{"formula": "Mg3CdTe4", "sg": "P-43m", "case": "Ge on Cd's site, an ordered alloy", "xc": "HSE06", "highest stable charge state [e]": 2, "q_min (lowest stable charge state) [e]": 0.00}